First-principles data

According to DFT-r2SCAN, SnZn2GeN4 (space group Pc, No. 7) has a formation energy per atom of -0.21 eV per atom.
According to mBEEF, Rh2TiHfBa2Sb4 (space group C222, No. 21) has a formation energy per atom of -0.81 eV per atom.
According to RPA@r2SCAN, KAsF6 (space group R-3, No. 148) has a formation energy per atom of -2.62 eV per atom.
At the DFT-PBEsol level, Rh2Ba2Si3Ge3 (space group C2, No. 5) shows a formation energy per atom of -0.63 eV per atom.
According to LAK, GaTaO4 (space group Pnc2) (remark: doubtful: it includes the strain energy of another functional's geometry) has a formation energy per atom of -2.78 eV per atom.
According to PET-OMat-S (machine-learned potential), GaRuTi (space group P-62m, No. 189) has a formation energy per atom of -0.52 eV per atom.
At the DFT-PBEsol level, Ni3Al2As (space group R-3m, No. 166) shows a formation energy per atom of -0.37 eV per atom.
At the WC level, YBaBS4 (space group C2/m, No. 12) (remark: doubtful: it includes the strain energy of another functional's geometry) shows a formation energy per atom of -1.68 eV per atom.
At the DFT-PBEsol level, BaCaAg4Si4 (space group Cmmm) shows a formation energy per atom of -0.32 eV per atom.
According to r2SCAN+SOC, PbSi4GeC4 (space group Cm, No. 8) (remark: doubtful: it includes the strain energy of another functional's geometry) has a formation energy per atom of 0.29 eV per atom.
At the WC level, Pb6S5Se (space group P-3m1, No. 164) (remark: doubtful: it includes the strain energy of another functional's geometry) shows a formation energy per atom of -0.54 eV per atom.
According to SevenNet-0 (machine-learned potential), CuPt2Ir (space group Pmmm, No. 47) (remark: doubtful: it relaxed to a cell whose proportions differ from the given one's by over 8%) has a formation energy per atom of -0.01 eV per atom.
According to AM05, Mn4TiTa (space group F-43m, No. 216) has a formation energy per atom of -0.29 eV per atom.
At the r2SCAN-L level, Al2FeSi (space group P6_3/mmc, No. 194) shows a formation energy per atom of -0.28 eV per atom.
At the DFT-PBEsol level, HgCd2MgS2Se2 (space group Pm, No. 6) shows a formation energy per atom of -0.67 eV per atom.
At the DFT-r2SCAN level, CaAg2As2 (space group I4/mmm) shows a formation energy per atom of -0.46 eV per atom.
At the SevenNet-0 (machine-learned potential) level, Ti3C (space group R-3c) shows a formation energy per atom of -0.56 eV per atom.
At the DFT-HSE06 level, MgYB4 (space group P6/mmm, No. 191) (2 + 2 superlattice) shows a formation energy per atom of -0.34 eV per atom.
At the LAK level, Al8AuPt3 (space group Pm-3m, No. 221) shows a formation energy per atom of -0.82 eV per atom.
According to optB88-vdW, Y2AlSi3 (space group Imm2) has a formation energy per atom of -0.57 eV per atom.
At the DFT (LDA) level, MgNiO2 (space group P4/mmm) (remark: doubtful) shows a formation energy per atom of -2.03 eV per atom.
According to mBEEF, TiTlAuAg2Se4 (space group P-42m, No. 111) has a formation energy per atom of -0.53 eV per atom.
According to MACE-MPA-0 (machine-learned potential), Al2Zr3Sc (space group P-4m2, No. 115) has a formation energy per atom of -0.21 eV per atom.
At the DFT-PBEsol level, TiCu2Ru (space group F-43m, No. 216) shows a formation energy per atom of -0.09 eV per atom.